- Pt3Ir on amorphous HfSiO4: r²SCAN with HSE06 band edges (remark: a learned potential made the glass; doubtful) hole barrier height 3.418 eV
- Ni3Ti on a silica substrate: r²SCAN with HSE06 band edges (remark: a learned potential made the glass; doubtful) hole barrier height 5.14 eV
- Im-3m Ta(100) on Fm-3m PbS(100): r²SCAN+rVV10 with HSE06 band edges (remark: this method failed a lab check: a barrier's change between two metals on one substrate) hole barrier height 0.33 eV
- InNi on amorphous Al2O3: r²SCAN with HSE06 band edges (remark: a learned potential made the glass; doubtful) hole barrier height 4.383 eV